First-principles data

According to PBEsol, CoNi3Si8 [P4/mmm, No. 123] (under +3.38% shear between [110] and [001]) has an electronic density of states near the Fermi level (within about 0.4 eV) of 0.187 states/eV per atom, a strain-induced change in total energy of 4.940 meV/atom and a shear stress τ of 3.670 GPa.

At the r2SCAN level, HfV5CN5 [P3m1, No. 156] shows an electronic density of states near the Fermi level (within about 0.4 eV) of 0.655 states/eV per atom.